Relaxed structures from a DFT study of these cases:
- interstitial Cl in Cu2Al3 (P-3m1)
- off-center Cl on Al's site in Cu2Al3 (P-3m1)
- off-center Cl on Cu's site in Cu2Al3 (P-3m1)
- Cl at a vacancy of Cu near Cu on Al's site in Cu2Al3 (P-3m1)
- the rearranged defect that replaces one Cu with Cl in Cu2Al3 (P-3m1)

They can include metastable forms and reference structures, such as a clean host or a free molecule. Learned potentials proposed many of the starting structures, and made any amorphous part.

A periodic cell (Al108ClCu72), relaxed in r2SCAN:
181
Lattice="0 0 14.9769 0 14.2101 4.9923 -12.3063 7.105 -4.9923" pbc="T T T"
Al -10.202 5.89 -3.26
Al -12.112 9.505 -3.241
Cu -12.273 7.086 -2.374
Al -8.243 4.759 -1.739
Al -10.126 8.318 -1.715
Cu -4.192 2.421 -0.863
Cu -10.296 5.945 -0.803
Cu -6.175 5.959 -0.801
Cu -12.243 9.479 -0.792
Cu -8.15 9.495 -0.791
Cu -10.254 13.009 -0.816
Cu -12.295 16.543 -0.814
Al -6.213 3.587 -0.128
Al -8.23 7.111 0.019
Al -10.239 10.654 0
Al -12.297 14.192 -0.008
Al -0.111 0.064 0.074
Cu -8.219 4.745 0.819
Cu -4.117 4.766 0.76
Cu -10.257 8.308 0.847
Cu -6.167 8.296 0.781
Cu -8.199 11.838 0.78
Cu -10.253 15.385 0.781
Cu -12.262 18.904 0.786
Cl -2.718 1.569 1.605
Al -6.171 5.92 1.748
Al -2.052 5.885 1.726
Al -4.096 9.456 1.738
Al -10.255 13.016 1.737
Al -6.151 13.027 1.737
Al -12.3 16.549 1.735
Al -8.226 16.585 1.743
Al -10.255 5.921 1.767
Al -8.205 9.476 1.759
Al -4.667 2.695 1.888
Al -0.007 4.716 3.241
Al -6.156 8.288 3.23
Al -2.045 8.262 3.228
Al -8.208 11.835 3.227
Al -4.12 11.799 3.229
Al -10.258 15.369 3.231
Al -6.212 15.405 3.206
Al -8.206 4.738 3.261
Al -4.079 4.818 3.283
Al -10.253 8.297 3.274
Al -12.267 18.82 3.278
Al -1.972 1.139 3.615
Cu -10.265 5.926 4.222
Cu -6.16 5.938 4.196
Cu -2.033 5.912 4.2
Cu -4.099 9.442 4.179
Cu -12.293 9.489 4.241
Cu -8.186 9.482 4.205
Cu -10.258 13.013 4.189
Cu -6.188 13.012 4.159
Cu -2.079 13.001 4.226
Cu -12.298 16.521 4.201
Cu -8.249 16.578 4.192
Cu -4.199 2.424 4.332
Al -4.137 14.221 4.777
Al -2.056 3.527 5.027
Al -6.213 3.587 5.042
Al -8.209 7.118 4.998
Al -4.098 7.098 5.01
Al -2.035 10.628 4.965
Al -10.239 10.658 5.01
Al -6.125 10.668 4.985
Al -8.218 14.209 4.982
Al -10.274 17.781 5.012
Al -0.009 0.005 5.204
Cu -4.123 4.73 5.814
Cu -0.004 4.728 5.792
Cu -8.243 4.759 5.813
Cu -10.26 8.297 5.805
Cu -6.142 8.303 5.771
Cu -2.046 8.277 5.776
Cu -12.295 11.841 5.781
Cu -8.181 11.845 5.778
Cu -4.069 11.909 5.775
Cu -10.269 15.403 5.774
Cu -6.186 15.392 5.752
Cu -2.078 1.2 6.007
Al -6.173 5.937 6.748
Al -2.057 5.916 6.744
Al -8.196 9.479 6.737
Al -4.082 9.506 6.723
Al -1.981 12.841 6.744
Al -10.237 13.03 6.73
Al -6.123 13.044 6.719
Al -8.212 16.594 6.74
Al -4.117 2.377 6.819
Al -0.004 2.389 6.783
Al -10.281 5.936 6.767
Al -0.006 4.742 8.241
Al -8.23 4.751 8.249
Al -4.117 4.751 8.243
Al -10.25 8.313 8.249
Al -6.13 8.304 8.218
Al -2.051 8.278 8.222
Al -12.278 11.879 8.221
Al -8.177 11.85 8.221
Al -4.088 11.858 8.233
Al -10.256 15.397 8.222
Al -6.212 15.334 8.276
Al -2.056 1.187 8.364
Cu -4.13 2.385 9.232
Cu -10.305 5.949 9.211
Cu -6.161 5.936 9.19
Cu -2.057 5.916 9.189
Cu -12.298 9.51 9.219
Cu -8.168 9.481 9.17
Cu -4.087 9.481 9.168
Cu -10.227 13.039 9.171
Cu -6.136 13.015 9.192
Cu -2.024 12.968 9.193
Cu -12.304 16.558 9.198
Cu -8.222 16.576 9.189
Al -0.015 0.009 10.028
Al -2.056 3.546 10.024
Al -6.171 3.563 9.987
Al -8.203 7.108 9.962
Al -4.1 7.118 9.971
Al 0 7.086 9.986
Al -2.04 10.645 9.984
Al -10.221 10.658 9.957
Al -6.133 10.659 9.977
Al -12.302 14.181 9.978
Al -8.196 14.21 10.003
Al -4.082 14.227 10.019
Al -10.269 17.761 9.991
Cu -8.199 4.734 10.784
Cu -4.117 4.759 10.756
Cu -10.196 8.272 10.771
Cu -6.144 8.292 10.766
Cu -2.045 8.287 10.765
Cu -8.191 11.843 10.768
Cu -4.097 11.85 10.784
Cu -0.017 11.833 10.832
Cu -10.262 15.377 10.763
Cu -6.158 15.415 10.806
Cu -2.058 1.188 10.89
Al -4.129 2.384 11.726
Al -6.17 5.936 11.728
Al -2.051 5.918 11.722
Al -8.176 9.483 11.719
Al -4.093 9.479 11.722
Al -0.002 9.473 11.743
Al -10.273 12.992 11.715
Al -6.152 13.033 11.736
Al -8.228 16.587 11.74
Al -0.007 2.383 11.768
Al -2.071 13.019 11.775
Al -4.141 4.782 13.191
Al -6.133 8.305 13.216
Al -2.048 8.296 13.212
Al -8.195 11.847 13.215
Al -4.109 11.844 13.233
Al -10.257 15.367 13.21
Al -6.173 15.4 13.235
Al -0.006 11.836 13.259
Al -2.065 1.192 13.365
Cu -2.057 5.958 14.144
Cu -4.092 9.482 14.173
Cu -6.152 13.033 14.181
Cu -2.058 13.007 14.226
Cu -8.221 16.577 14.183
Al -2.077 3.577 14.762
Al -4.109 7.118 14.967
Al -2.043 10.643 14.994
Al -6.137 10.667 14.978
Al -8.215 14.202 14.963
Al -4.099 14.218 15.016
Al -10.257 17.76 14.955
Cu -6.179 15.396 15.748
Cu -0.042 4.674 15.76
Cu -2.043 8.267 15.762
Cu -4.096 11.832 15.765
Cu -0.009 11.842 15.79
Al -0.001 9.464 16.722
Al -2.067 13.025 16.76
Al -0.018 11.825 18.234

A periodic cell (Al107ClCu72), relaxed in r2SCAN:
180
Lattice="0 0 14.9769 0 14.2101 4.9923 -12.3063 7.105 -4.9923" pbc="T T T"
Al -10.32 5.96 -3.417
Al -8.222 4.753 -1.798
Al -10.237 8.309 -1.772
Cu -10.256 5.924 -0.915
Cu -6.157 5.917 -0.793
Cu -12.303 9.484 -0.801
Cu -8.194 9.497 -0.774
Cu -10.258 13.049 -0.801
Cu -12.277 16.581 -0.791
Al -12.296 7.102 -0.062
Al -2.058 3.569 0.006
Al -8.216 7.108 -0.043
Al -4.111 7.106 0.009
Al -10.254 10.686 -0.017
Al -6.147 10.663 0.017
Al -8.199 14.215 0.016
Al -10.25 17.828 0.03
Cu -0.06 0.043 0.423
Cu -8.193 4.732 0.746
Cu -10.257 8.326 0.742
Cu -2.126 1.23 0.795
Cu -4.114 4.744 0.809
Cu -6.162 8.289 0.795
Cu -8.196 11.854 0.799
Cu -10.254 15.414 0.785
Al -10.265 5.929 1.603
Al -0.004 2.353 1.741
Al -6.164 5.922 1.745
Al -8.204 9.49 1.743
Al -10.254 13.043 1.742
Al -8.185 16.571 1.746
Al -2.06 5.925 1.763
Al -4.107 9.465 1.761
Al -6.14 13.016 1.768
Al -2.054 1.186 3.235
Al -8.214 4.743 3.205
Al -0.002 4.736 3.24
Al -10.261 8.307 3.171
Al -6.163 8.287 3.24
Al -8.208 11.856 3.246
Al -10.259 15.412 3.232
Al -4.107 4.741 3.256
Al -2.047 8.311 3.258
Al -4.09 11.833 3.263
Al -6.151 15.39 3.254
Cu -10.277 5.943 3.948
Cu -6.178 5.909 4.199
Cu -2.049 5.926 4.212
Cu -12.291 9.48 4.178
Cu -8.225 9.479 4.181
Cu -4.121 9.452 4.208
Cu -6.16 13.021 4.214
Cu -2.038 13.023 4.235
Cu -10.26 13.053 4.189
Cu -8.207 16.587 4.188
Cu -4.096 16.57 4.212
Al -12.289 7.099 4.942
Al -8.23 7.099 4.938
Al -10.261 17.775 4.945
Al -2.047 3.55 4.995
Al -4.118 7.082 4.996
Al -0.002 7.116 5
Al -10.257 10.701 4.968
Al -6.163 10.651 4.984
Al -8.206 14.216 4.995
Al -4.104 14.198 4.992
Al -6.149 17.756 4.976
Al -2.089 10.625 5.056
Cu -10.252 8.361 5.7
Cu -2.038 1.177 5.779
Cu -4.092 4.717 5.806
Cu -0.003 4.752 5.783
Cu -2.082 8.247 5.803
Cu -6.159 8.272 5.783
Cu -8.198 11.847 5.8
Cu -4.122 11.838 5.797
Cu -0.048 11.779 5.768
Cu -10.257 15.404 5.775
Cu -6.158 15.389 5.795
Al -0.002 2.384 6.724
Al -6.127 5.922 6.743
Al -8.167 9.463 6.717
Al -0.03 9.451 6.747
Al -10.251 13.033 6.742
Al -2.041 13.037 6.729
Al -8.205 16.586 6.727
Al -2.06 5.904 6.758
Al -4.124 9.458 6.751
Al -6.159 13.021 6.756
Al -4.124 16.59 6.755
Al -2.036 1.177 8.232
Al 0 4.748 8.235
Al -6.172 8.269 8.248
Al -2.065 8.28 8.243
Al -10.274 8.693 8.18
Al -8.226 11.821 8.248
Al -4.098 11.842 8.236
Al -0.002 11.827 8.198
Al -10.255 15.403 8.221
Al -6.158 15.39 8.242
Al -4.113 4.725 8.255
Al -12.298 11.857 8.25
Cl -10.678 6.384 8.392
Cu -6.181 5.923 9.202
Cu -2.057 5.917 9.206
Cu -8.207 9.437 9.205
Cu -4.12 9.461 9.192
Cu -0.011 9.464 9.195
Cu -6.157 13.018 9.204
Cu -2.052 13.017 9.181
Cu -10.249 13.055 9.19
Cu -8.203 16.599 9.176
Cu -4.101 16.574 9.202
Al -10.255 17.779 9.905
Al -2.037 3.548 9.982
Al -4.11 7.092 9.997
Al -0.005 7.106 9.994
Al -2.069 10.645 9.965
Al -6.163 10.651 9.989
Al -8.195 14.23 9.979
Al -4.094 14.201 9.986
Al -6.142 17.75 10.001
Al -8.218 7.099 10.134
Al -10.254 10.717 10.08
Cu -8.18 4.731 10.741
Cu -0.028 11.83 10.726
Cu -4.072 4.724 10.8
Cu 0 4.748 10.794
Cu -6.14 8.293 10.8
Cu -2.057 8.281 10.784
Cu -10.216 8.388 10.796
Cu -4.107 11.834 10.782
Cu -8.182 11.885 10.793
Cu -10.247 15.411 10.766
Cu -6.128 15.38 10.792
Cu -8.154 18.913 10.8
Al -10.212 20.068 11.326
Al -0.048 2.382 11.721
Al -6.119 5.91 11.742
Al -4.104 9.47 11.741
Al -0.008 9.473 11.722
Al -6.137 13.031 11.749
Al -2.057 13.022 11.72
Al -10.256 13.055 11.735
Al -12.295 16.545 11.711
Al -8.184 16.534 11.723
Al -4.084 16.565 11.747
Al -2.043 5.922 11.751
Al -8.185 9.524 11.759
Al -4.094 4.733 13.243
Al -6.16 8.288 13.234
Al -2.058 8.294 13.232
Al -4.1 11.838 13.236
Al -0.013 11.843 13.169
Al -8.202 11.865 13.237
Al -10.247 15.41 13.224
Al -6.14 15.395 13.244
Al -8.059 18.831 13.228
Al -2.012 1.163 13.269
Cu -0.012 2.396 14.225
Cu -2.056 5.939 14.198
Cu -4.111 9.471 14.191
Cu -0.006 9.492 14.165
Cu -6.149 13.027 14.199
Cu -2.041 13.013 14.176
Cu -8.208 16.564 14.189
Cu -4.08 16.563 14.196
Al -0.001 7.12 14.969
Al -2.069 10.641 14.977
Al -4.089 14.196 14.983
Al -6.122 17.74 15.006
Cu -0.038 11.805 15.734
Cu -0.018 4.757 15.777
Cu -2.061 8.275 15.785
Cu -4.099 11.834 15.794
Cu -6.13 15.371 15.79
Cu -2.048 15.388 15.776
Al -2.058 13.047 16.731
Al -4.076 16.561 16.748
Al -0.234 11.697 18.202

A periodic cell (Al107ClCu72), relaxed in r2SCAN:
180
Lattice="0 0 14.9769 0 14.2101 4.9923 -12.3063 7.105 -4.9923" pbc="T T T"
Al -10.088 8.196 -1.8
Al -12.304 12.034 -1.8
Al -8.212 4.768 -1.737
Cl -12.131 9.575 -1.703
Cu -4.082 2.358 -0.81
Cu -6.126 5.904 -0.793
Cu -10.287 5.965 -0.797
Cu -8.253 9.477 -0.786
Cu -10.276 12.981 -0.786
Al -8.162 7.078 0.038
Al -6.169 10.645 0.005
Al -8.223 14.203 0.005
Al -10.245 10.663 0.2
Cu -4.079 4.722 0.776
Cu -10.203 8.261 0.78
Cu -6.115 8.277 0.808
Cu -12.304 11.901 0.78
Cu -8.187 11.851 0.822
Cu -10.247 15.434 0.808
Cu -0.031 2.35 1.138
Al -2.064 5.92 1.723
Al -10.262 20.119 1.723
Al -6.123 5.902 1.751
Al -8.151 9.455 1.765
Al -4.087 9.47 1.765
Al -6.156 13.024 1.759
Al -10.244 13.081 1.765
Al -8.2 16.593 1.765
Al -8.182 4.728 3.25
Al -4.075 4.721 3.243
Al -10.24 8.282 3.209
Al -8.215 11.835 3.247
Al -12.305 11.859 3.209
Al -6.132 8.273 3.252
Al -2.027 8.267 3.255
Al -4.102 11.835 3.251
Al -10.259 15.421 3.252
Al -6.159 15.398 3.251
Cu -4.058 2.374 4.195
Cu -10.241 5.916 4.199
Cu -6.125 5.903 4.196
Cu -2.029 5.872 4.195
Cu -8.192 9.462 4.204
Cu -4.092 9.459 4.213
Cu -0.002 9.505 4.199
Cu -10.258 13.042 4.204
Cu -6.169 13.017 4.205
Cu -2.05 13.048 4.182
Cu -8.211 16.594 4.213
Al -10.264 10.652 4.94
Al -8.176 7.087 4.97
Al -4.08 7.094 4.999
Al -0.002 7.155 5.031
Al -6.153 10.649 5.002
Al -2.057 10.682 4.986
Al -8.212 14.215 5.002
Al -4.138 14.189 4.974
Al -6.135 17.746 4.986
Al -10.254 17.788 4.999
Al 0 0.017 5.125
Al -2.036 3.545 5.125
Cu -10.222 8.27 5.723
Cu -2.157 15.333 5.741
Cu -4.103 4.736 5.799
Cu -6.138 8.28 5.79
Cu -2.062 8.332 5.802
Cu -8.215 11.836 5.78
Cu -4.12 11.832 5.804
Cu -0.001 11.869 5.768
Cu -10.256 15.412 5.79
Cu -6.17 15.384 5.804
Cu -8.173 18.916 5.802
Al 0 2.368 6.591
Al -10.242 5.918 6.727
Al -6.143 5.913 6.745
Al -2.058 5.968 6.749
Al -8.196 9.463 6.73
Al -0.001 9.509 6.743
Al -10.26 13.039 6.73
Al -2.052 13.006 6.72
Al -4.12 16.587 6.72
Al -10.218 20.102 6.749
Al -4.108 9.487 6.758
Al -6.172 13.015 6.751
Al -8.196 16.567 6.758
Al -4.088 4.729 8.233
Al -10.253 8.287 8.17
Al -6.145 8.289 8.241
Al -2.048 8.313 8.242
Al -8.232 11.825 8.229
Al -4.099 11.867 8.25
Al 0 11.873 8.235
Al -2.204 15.306 8.19
Al -10.251 15.401 8.241
Al -6.13 15.384 8.25
Cu -12.301 9.477 8.876
Cu 0.001 2.369 9.056
Cu -10.256 5.94 9.17
Cu -6.133 5.907 9.19
Cu -2.048 5.936 9.191
Cu -8.221 9.462 9.174
Cu -4.097 9.486 9.206
Cu -0.001 9.507 9.188
Cu -10.274 13.017 9.174
Cu -6.182 13.009 9.196
Cu -2.024 13.062 9.187
Cu -8.191 16.577 9.206
Al 0.001 0.01 9.931
Al -2.042 3.548 9.931
Al -8.167 7.08 9.95
Al -4.098 7.109 9.993
Al -0.002 7.139 9.962
Al -10.323 10.619 9.974
Al -6.172 10.641 9.979
Al -2.056 10.681 9.991
Al -8.229 14.202 9.979
Al -4.143 14.186 10.008
Al -6.136 17.747 9.991
Al -10.25 17.765 9.993
Cu 0 4.775 10.716
Cu -10.154 8.228 10.706
Cu -2.089 15.372 10.736
Cu -8.191 4.728 10.794
Cu -4.093 4.731 10.769
Cu -6.146 8.278 10.797
Cu -2.056 8.307 10.782
Cu -8.229 11.827 10.765
Cu -4.136 11.813 10.795
Cu -0.001 11.842 10.792
Cu -10.261 15.406 10.797
Cu -6.195 15.379 10.795
Cu -8.191 18.933 10.782
Al 0.001 2.369 11.563
Al -6.139 5.91 11.74
Al -2.047 5.933 11.719
Al -8.199 9.484 11.714
Al -0.002 9.486 11.737
Al -10.243 13.026 11.714
Al -6.184 13.008 11.739
Al -2.087 12.998 11.736
Al -4.144 16.561 11.736
Al -4.116 9.462 11.751
Al -8.221 16.572 11.751
Al -2.05 1.185 13.169
Al -4.076 4.721 13.217
Al -0.001 4.74 13.162
Al -6.179 8.279 13.241
Al -2.057 8.297 13.232
Al -8.234 11.825 13.236
Al -4.123 11.834 13.235
Al 0 11.858 13.225
Al -10.277 15.377 13.241
Al -6.17 15.38 13.235
Al -2.06 15.389 13.182
Al -8.201 18.938 13.232
Cu -2.035 5.911 14.163
Cu -4.117 9.471 14.198
Cu -0.002 9.497 14.182
Cu -6.178 13.011 14.183
Cu -2.064 13.026 14.178
Cu -8.213 16.567 14.198
Cu -4.108 16.567 14.178
Al -0.003 7.15 14.942
Al -0.001 0.074 14.969
Al -1.988 3.515 14.969
Al -4.081 7.097 14.968
Al -2.059 10.663 14.983
Al -4.128 14.195 14.953
Al -10.252 17.785 14.968
Al -6.152 17.753 14.983
Cu -0.002 4.855 15.699
Cu -2.081 15.377 15.707
Cu -2.052 8.304 15.786
Cu -4.114 11.834 15.777
Cu -0.001 11.853 15.761
Cu -6.166 15.388 15.777
Al -0.002 9.491 16.732
Al -2.061 13.028 16.712
Al -4.105 16.569 16.712
Al 0 11.872 18.209

A periodic cell (Al108ClCu71), relaxed in r2SCAN:
180
Lattice="0 0 14.9769 0 14.2101 4.9923 -12.3063 7.105 -4.9923" pbc="T T T"
Al -12.3 12.253 -1.832
Al -10.048 8.187 -1.718
Cu -6.134 5.911 -0.79
Cu -8.213 9.499 -0.775
Cu -10.249 13.003 -0.78
Cu -12.303 16.577 -0.816
Al -2.029 3.535 0.032
Al -8.171 7.088 0.04
Al -6.158 10.66 0.017
Al -8.211 14.205 0.009
Al -10.289 10.649 0.09
Al -12.299 14.258 0.088
Cu -4.096 4.732 0.796
Cu -10.237 8.287 0.774
Cu -6.128 8.29 0.808
Cu -8.204 11.845 0.817
Cu -12.295 11.908 0.815
Cu -10.243 15.431 0.804
Cu -12.303 19.053 0.815
Al -4.076 2.381 1.734
Al -2.087 5.953 1.716
Al -12.304 16.643 1.738
Al -10.132 20.028 1.743
Al -10.232 5.922 1.753
Al -6.131 5.913 1.76
Al -8.185 9.477 1.762
Al -4.097 9.483 1.761
Al -6.159 13.019 1.758
Al -10.243 13.061 1.773
Al -8.188 16.564 1.757
Al 0.001 0.328 2.188
Cl -0.332 2.947 3.025
Al -10.264 8.304 3.226
Al -6.148 8.286 3.25
Al -2.046 8.298 3.243
Al -4.108 11.841 3.237
Al -12.301 11.858 3.243
Al -10.259 15.411 3.244
Al -6.153 15.385 3.249
Al -8.194 4.739 3.252
Al -4.082 4.742 3.253
Al -8.21 11.843 3.253
Al -8.155 18.909 3.262
Al -12.303 18.955 3.255
Cu -4.069 2.395 4.223
Cu -10.255 5.928 4.194
Cu -6.144 5.92 4.206
Cu -2.056 5.937 4.224
Cu -8.212 9.467 4.202
Cu -4.102 9.477 4.206
Cu -10.247 13.044 4.215
Cu -6.152 13.014 4.208
Cu -2.077 13.017 4.164
Cu -12.305 16.594 4.188
Cu -8.198 16.559 4.209
Cu -4.117 16.579 4.185
Cu -10.204 20.078 4.234
Al -0.007 0.132 4.877
Al -1.96 3.528 5.004
Al -6.137 3.554 5.004
Al -8.206 7.098 4.986
Al -4.101 7.107 5.003
Al -6.172 10.638 4.988
Al -10.267 10.658 4.977
Al -2.039 10.67 4.978
Al -12.304 14.223 4.989
Al -8.192 14.209 5.007
Al -4.109 14.193 4.989
Al -10.247 17.758 5.011
Al -6.145 17.751 4.999
Cu -8.193 4.73 5.787
Cu -4.077 4.734 5.794
Cu -10.247 8.296 5.783
Cu -6.161 8.27 5.792
Cu -2.057 8.318 5.79
Cu -8.211 11.841 5.79
Cu -4.155 11.79 5.784
Cu -2.036 15.296 5.774
Cu -10.245 15.405 5.78
Cu -6.136 15.388 5.805
Cu -8.188 18.93 5.806
Al -0.007 2.382 6.6
Al -10.25 5.935 6.73
Al -6.145 5.909 6.75
Al -4.118 9.45 6.747
Al -8.196 9.477 6.74
Al -2.167 12.895 6.728
Al -10.259 13.042 6.738
Al -2.047 5.951 6.764
Al -6.168 13.021 6.751
Al -8.183 16.57 6.755
Al -2.049 1.197 8.218
Al -4.089 4.738 8.234
Al -10.23 8.336 8.244
Al -6.161 8.279 8.244
Al -2.046 8.303 8.234
Al -12.303 11.827 8.202
Al -8.235 11.835 8.24
Al -2.32 15.21 8.243
Al -10.244 15.419 8.226
Al -6.121 15.391 8.249
Al -4.158 11.802 8.255
Cu -0.002 2.379 9.118
Cu -4.1 2.367 9.197
Cu -10.23 5.914 9.159
Cu -6.159 5.908 9.198
Cu -2.053 5.939 9.205
Cu -4.109 9.449 9.198
Cu -8.199 9.482 9.186
Cu -10.266 13.044 9.168
Cu -6.176 13.012 9.196
Cu -2.111 12.95 9.231
Cu -8.186 16.581 9.203
Al 0.001 0.022 9.973
Al -2.037 3.553 9.97
Al -8.21 7.101 9.995
Al -4.112 7.099 9.993
Al -6.159 10.641 9.991
Al -2.059 10.642 10.008
Al -8.212 14.208 9.972
Al -10.247 17.77 9.984
Al -10.292 10.646 10.057
Al -4.145 14.18 10.054
Cu -0.001 11.905 10.743
Cu -2.059 1.19 10.77
Cu -4.094 4.732 10.777
Cu 0.001 4.751 10.763
Cu -10.296 8.229 10.8
Cu -6.167 8.278 10.796
Cu -2.059 8.293 10.774
Cu -8.202 11.833 10.777
Cu -4.118 11.813 10.8
Cu -10.249 15.4 10.78
Cu -6.18 15.395 10.794
Cu -2.084 15.387 10.759
Cu -12.301 18.958 10.763
Al 0 2.368 11.721
Al -6.137 5.916 11.741
Al -2.047 5.932 11.73
Al -8.224 9.481 11.723
Al -4.122 9.46 11.746
Al 0.001 9.497 11.714
Al -10.217 13.027 11.698
Al -6.175 13.015 11.745
Al -2.075 13.024 11.741
Al -12.303 16.569 11.711
Al -8.216 16.578 11.745
Al -4.123 16.58 11.749
Al -2.08 1.227 13.225
Al -4.074 4.727 13.231
Al -6.177 8.286 13.24
Al -2.061 8.311 13.218
Al -8.217 11.837 13.241
Al -4.111 11.841 13.237
Al 0 11.871 13.203
Al -10.271 15.374 13.229
Al -6.159 15.392 13.233
Al -12.304 18.91 13.216
Al -8.203 18.94 13.223
Cu 0.001 9.521 14.147
Cu -0.002 2.407 14.218
Cu -2.043 5.935 14.159
Cu -4.113 9.475 14.197
Cu -6.159 13.026 14.189
Cu -2.052 13.034 14.181
Cu -8.213 16.571 14.191
Al -0.001 0.017 14.591
Al -0.002 7.18 14.898
Al -4.092 7.104 14.968
Al -2.054 10.67 14.979
Al -4.102 14.207 14.967
Al -6.141 17.745 14.969
Al -10.266 17.78 14.97
Cu -0.002 4.889 15.632
Cu -2.058 8.311 15.771
Cu -4.108 11.842 15.769
Cu -6.152 15.38 15.772
Cu -8.154 18.908 15.769
Al -2.053 13.038 16.713
Al -4.116 16.58 16.721
